At the DFT-r2SCAN level, KBaHgSb (F-43m) (remark: without LO-TO splitting) shows an ω_max(Γ) of 122 1/cm.
According to WC, CaTiB4 (P6/mmm, hexagonal) has a calculated band gap Eg of 0.00 eV.